First-principles data

SevenNet-l3i5 (machine-learned potential) run on rhombohedral ZnCuSn2O6 (R3, #146) finished: E_f = -1.28 eV/atom
optB86b-vdW run on tetragonal CaLa2CBi (P4/mmm, #123) (remark: doubtful: it includes the strain energy of another functional's geometry) finished: E_f = -0.56 eV/atom
PET-OMat-S (machine-learned potential) run on hexagonal YHfPt4Ga2 (P-6m2, #187) finished: E_f = -1.01 eV/atom
r2SCAN+SOC run on Ca4Zn3Sn (R-3m) (remark: doubtful: it includes the strain energy of another functional's geometry) finished: E_f = -0.37 eV/atom
rMS-RPBEl run on cubic V12GeAs3 (Fm-3, #202) (remark: doubtful: it includes the strain energy of another functional's geometry) finished: E_f = -0.49 eV/atom
MS-PBEl run on tetragonal Zr2TaGe2 (P4/mbm, #127) (remark: doubtful: it includes the strain energy of another functional's geometry) finished: E_f = -0.79 eV/atom
r2SCAN+rVV10 run on majindeite (Mg2Mo3O8) (remark: doubtful: it includes the strain energy of another functional's geometry) finished: E_f = -2.42 eV/atom
HSE06+D3(BJ) run on rhombohedral Zr3TaS8 (R-3m, #166) (remark: doubtful: it includes the strain energy of another functional's geometry) finished: E_f = -1.66 eV/atom
revTPSS run on W2S5O (C2/m) (remark: doubtful: it includes the strain energy of another functional's geometry) finished: E_f = -0.31 eV/atom
PET-OMat-S (machine-learned potential) run on monoclinic Ti2W2Co3PtSi8 (C2/m, #12) finished: E_f = -0.34 eV/atom
DFT (r2SCAN) run on monoclinic AgHg2InSeS3 (Cm, #8) finished: E_f = -0.38 eV/atom
DFT (r2SCAN) run on β-Mn-type Pd3Ag2S finished: E_f = -0.24 eV/atom
GAM run on rhombohedral Hf3Zr2V3N8 (R3m, #160) (remark: doubtful: it includes the strain energy of another functional's geometry) finished: E_f = -0.71 eV/atom
DFT (r2SCAN) run on orthorhombic Fe3Ga2Ge4 (Cmcm, #63) (remark: doubtful) finished: E_f = 0.11 eV/atom
PET-OMat-S (machine-learned potential) run on monoclinic MoRu (C2, #5) finished: E_f = 0.08 eV/atom
DFT (PBEsol) run on orthorhombic Co7Pd4Ni5 (Pmm2, #25) finished: E_f = 0.07 eV/atom
hybrid DFT (HSE06) run on rhombohedral Na2TiTeO6 (R-3, #148) finished: E_f = -1.96 eV/atom
optPBE-vdW run on monoclinic Co2Ag2Cu3 (C2/m, #12) (remark: doubtful: it includes the strain energy of another functional's geometry) finished: E_f = 0.24 eV/atom
DFT (PBEsol) run on monoclinic BaSr3N2FBr (P2/m, #10) finished: E_f = -1.65 eV/atom
vdW-DF-C09 run on NaBa4Ta3O12 (Im-3m) (remark: doubtful: it includes the strain energy of another functional's geometry) finished: E_f = -3.25 eV/atom
rVV10 run on trigonal Mg2B (P-3m1, #164) (remark: doubtful: it includes the strain energy of another functional's geometry) finished: E_f = -0.03 eV/atom
MS1 run on monoclinic SnTiO3 (P21/m, #11) (remark: doubtful: it includes the strain energy of another functional's geometry) finished: E_f = -2.39 eV/atom
DFT (PBEsol) run on tetragonal Hf3ZrIn4N8 (I4mm, #107) finished: E_f = -0.78 eV/atom
r2SCAN+D3(BJ) run on cubic PdIn2 (Fm-3m, #225) finished: E_f = -0.48 eV/atom
OFR2 run on monoclinic YSc2WHf3N8 (C2/m, #12) (remark: doubtful: it includes the strain energy of another functional's geometry) finished: E_f = -1.77 eV/atom
hybrid DFT (HSE06) run on Mo3Cr4 (I4/mmm) (remark: doubtful: it includes the strain energy of another functional's geometry) finished: E_f = 0.68 eV/atom
rSCAN run on rhombohedral Zr2WCr3 (R-3m, #166) (remark: doubtful: it includes the strain energy of another functional's geometry) finished: E_f = 0.11 eV/atom
hybrid DFT (HSE06) run on WCoGe (Pnma) finished: E_f = 0.20 eV/atom
AM05 run on LaFeAl4 (Pmma) (remark: doubtful: it includes the strain energy of another functional's geometry) finished: E_f = -0.41 eV/atom
DFT (r2SCAN) run on rhombohedral VSn2S6 (R-3, #148) (remark: doubtful: it includes the strain energy of another functional's geometry) finished: E_f = -0.59 eV/atom
SevenNet-l3i5 (machine-learned potential) run on BaAg2GeSeS3 (Cm) finished: E_f = -0.77 eV/atom
DFT (PBEsol) run on ZnW2Cu12 (C2/m) finished: E_f = 0.14 eV/atom